First-principles data

r²SCAN predicts that the (100) surface of Y2P4O13 (C2221) (ending in half a plane of O over 2 O, from the bulk band edges) has an ionization energy of 8.81 eV.